Simulation summary

GGA-PBEsol run on B6 Co20 Mn3 (space group Fm-3m, cubic) finished: currents spin polarisation towards the majority = 43 %